{"formula": "Y3Al", "sg": "No. 221", "case": "(311)-oriented surface, 8.5 Å film", "xc": "DFT (PBEsol)", "surface energy [J/m^2]": 1.3}
{"formula": "Mg4ZnIn5", "sg": "P4/mmm", "case": "(101) surface, 12.6 Å film", "xc": "HISS", "remark": "doubtful: it includes the strain energy of another functional's geometry", "surface energy [J/m^2]": 0.6}
{"formula": "W3Al8", "sg": "C2/m", "case": "(100) surface, 8.9 Å film", "xc": "DFT (PBEsol)", "surface energy [J/m^2]": 2.5}
{"formula": "Ru3PtGa4", "sg": "No. 166", "case": "(10-10)-oriented surface, 6.1 Å film", "xc": "HSE06 hybrid DFT", "remark": "doubtful: it includes the strain energy of another functional's geometry", "surface energy [J/m^2]": 2.3}